Compound & Symmetry & System & Theory & Remark & Work function [eV] \\
\hline
TaCo & P6$_3$/mmc & (10$\bar{1}$0) face, 12.9 Å film & r²SCAN+rVV10 & - & 4.55 \\
η-AuSn$_4$ & Ccce & (001) face, 13.0 Å film & r²SCAN & - & 4.26 \\
Hf$_5$Mn$_4$Ru & P4/mmm & (110) face, 8.9 Å film & r²SCAN & - & 4.27 \\
Au$_4$Sn$_2$Bi$_3$ & C2/m & (010) face, 8.4 Å film & HSE & - & 4.40 \\
SrPd2P4 & I4/mmm & (100) surface, 3.4 Å film & r²SCAN & - & 4.79 \\
RuRh$_3$ & - & (100)-oriented film, about 8 Å thick & r²SCAN & - & 5.12 \\
Ag$_9$Cu & P4/mmm & (110) face, 8.1 Å film & r²SCAN & - & 4.22 \\
TaSn$_3$S$_4$Se$_4$ & Pm & freestanding sheet, 2 layers & HSE06+D3(BJ) & doubtful & 5.46 \\
AuSn$_5$Sb$_4$ & I4/mmm & (100) face, 8.5 Å film & r²SCAN+SOC & - & 4.76 \\
MgAgBi & F$\bar{4}$3m & (110) face, 21.1 Å film & MVS & - & 4.13 \\
Ti$_3$CN$_2$ & Cmcm & (010) face, 12.7 Å film & HISS & - & 3.17 \\
PtAg$_3$ & I4/mmm & (100) face, 6.1 Å film & WC & - & 4.65 \\
Nb$_2$W$_2$Mo & Fmm2 & (010) face, 4.5 Å film & BEEF-vdW & - & 4.67 \\
Ti$_5$Mo & P$\bar{1}$ & (001) face, 13.2 Å film & GGA-PBEsol & - & 4.36 \\
YNiAl$_3$ & Pnma & (001) face, 5.3 Å film & HSEsol & - & 3.21 \\
Pt$_2$NiCu$_3$ & I4$_1$/amd & (001) face, 16.5 Å film & HSE & - & 5.30 \\
Ni$_5$Al & P$\bar{6}$2m & (10$\bar{1}$0) face, 7.4 Å film & HISS & doubtful & 4.36 \\
Zr$_3$NbGa$_2$C$_2$ & P3m1 & (11$\bar{2}$0) face, 4.9 Å film & HSE & - & 3.45 \\
PdNi2Sn4 & C2/m & (001) surface, 15.2 Å film & r²SCAN & - & 4.37 \\
AuIn & P6$_3$/mmc & (10$\bar{1}$0) face, 7.4 Å film & HISS+SOC & - & 4.00 \\
YbHg$_2$ & P6/mmm & (11$\bar{2}$0) face, 9.7 Å film & GAM & - & 3.67 \\
CaCo$_2$P$_2$ & - & (100)-oriented film, about 8 Å thick (on the ordered crystal's own axes) & HSE & - & 3.93 \\
In$_4$GaTe$_5$ & Immm & (001) face, 10.8 Å film & r²SCAN & - & 4.54 \\
Y2Al3Si2 & C2/m & (001) surface, 6.4 Å film & r²SCAN+SOC & - & 3.50 \\
Ta$_2$WSi$_2$ & P4/mbm & (100) face, 13.1 Å film & HISS & - & 4.60 \\
Sc$_4$PdIn$_3$ & P4/mmm & (110) face, 9.3 Å film & GGA-PBEsol & - & 3.82 \\
Y$_5$PdCu$_4$ & P4/mmm & (101) face, 10.1 Å film & HISS & - & 3.45 \\
Au$_3$Ag$_2$Zn$_2$ & C2/m & (001) face, 18.9 Å film & HSE & - & 4.51 \\
Pd$_2$Cu & I4/mmm & (110) face, 9.6 Å film & HISS & - & 5.04 \\
Au5Ag & - & (10-10) film, about 9 Å thick ({11-20} on the underlying hexagonal axes), with Cu for the outermost Au & rev-vdW-DF2 & - & 4.79 \\
Mg2YAs2 & P-3m1 & (11-20) surface, 10.7 Å film & optB88-vdW & - & 3.72 \\
Sr2BiF2 & - & (101) film, about 8 Å thick (on the ordered crystal's own axes), with N for the outermost F & r²SCAN & - & 3.76 \\